FeNi4Al in C2/m by DFT-r2SCAN => largest spin moment within a sphere 3.06 μB
Cr1 La3 O6 S3 W1 in P63/m, No. 176 by DFT-r2SCAN => largest spin moment within a sphere 2.54 μB, mean spin splitting in the top 1 eV of filled states 0.005 eV, mean spin splitting in the bottom 1 eV of empty states 0.013 eV, best other order less best altermagnet 0.0 meV per magnetic atom